Simulation summary

- amorphous indium-zinc oxide (1:2 In:Zn), Zn atom (bonded to 4 O at 1.93 to 2.00 Å), melt-quench model no. 7, without defects: HSE06 on r²SCAN geometries (remark: such values missed their lab check; a learned potential made the glass) ⁶⁷Zn quadrupole coupling C_Q (eQV_zz/h) 23.9 MHz